| Compound | System | Theory | Mean bond length ⟨r⟩ of the stretching bonds [angstrom] |
|---|---|---|---|
| α-cristobalite SiO2(101) with 4.9 single silanols per nm² | band of the Si-O stretch of O bonded to Hf and Si (mixed with the Hf-O stretch of O bonded to Hf and Si; one mode per cell) at the reacting site before the step O-Hf(OMe)3* → O-HfH(OMe)2* + H2C=O (earlier: Hf(OMe)4 monomer binds at O-H and loses OMe as MeOH), 1.6 nm² cell | DFT-PBEsol | 1.614 |